Simulation summary

formula; symmetry; case; method; result
LaY; P-6m2; +2.4% biaxial strain in the (0001) plane; PET-OMAD-S (machine-learned potential); "ΔE vs. the undeformed cell 5.567 meV/atom; mean in-plane stress σ∥ (positive = tensile) 1.147 GPa"
LaCo2As2 (lanthanum cobalt arsenide); I4/mmm; -; GGA-PBEsol; "total density of states (TDOS) at EF 0.496 states/eV per atom; spin polarization ratio near the Fermi energy 5.37 %; maximum local spin moment 0.786 μ_B"